crystal, space group, system, method, remark, result
sodium fluorotitanate, P-31m, "neutral native sodium interstitial (Na_i), supercell size: 27 atoms, reference: pure elements", r2SCAN+D3(BJ)-ATM, -, formation energy -1.21 eV
Au5MgAs, P4/mmm, "silver incorporated on the gold sublattice (Ag_Au) (10-fold site), substituted fraction x = 1/20", r2SCAN+rVV10, doubtful: it includes the strain energy of another functional's geometry, substitution energy 0.01 eV
AgAu5, P-62m, "(10-10) face, thickness t = 12.9 Å", SevenNet-0 (machine-learned potential), -, surface energy 0.85 J/m2
Cu3PtSr2As4, P-4m2, -, GGA-PBEsol, -, density of states within about 0.4 eV of the Fermi level 0.384 states/eV per atom
PbNiF6, R-3, "tin incorporated on the lead sublattice (Sn_Pb), substituted fraction x = 1/4", GGA-PBEsol, -, net spin moment of the cell 8 μB; largest spin moment on one atom 1.654 μB
Ni2ZrSi2, P4/nmm, -, GGA-PBEsol, -, formation energy -0.89 eV/atom
Rh8Sn, I4/mmm, "(110) surface, 11.5 Å film", optPBE-vdW, -, density of states within about 0.2 eV of the Fermi level 1.571 states/eV per atom
B3N2As, I-4m2, "(100) face, thickness t = 4.2 Å", PBEsol+D3(BJ), doubtful, work function 4.87 eV
Ga3Pt3Sc, R-3, "(10-11) face, thickness t = 11.0 Å", LDA, doubtful: it includes the strain energy of another functional's geometry, surface energy 1.67 J/m2
Ag4Cd2Sn2Te7Se, P1, close pair, r²SCAN, -, interaction energy of the pair (negative for attraction) -0.010 eV
Cu7Au, Fm-3m, "neutral gold-on-copper antisite defect (Au_Cu) (next to 12 Cu), 32-atom supercell, Cu-rich conditions", optB86b-vdW, doubtful: it includes the strain energy of another functional's geometry, formation energy -0.31 eV
orthorhombic silicon diselenide, -, "antimony incorporated on the silicon sublattice (Sb_Si), substituted fraction x = 1/16", B3LYP, -, computed gap between filled and empty levels 1.323 eV; net spin moment of the cell 1 μB; largest spin moment on one atom 0.215 μB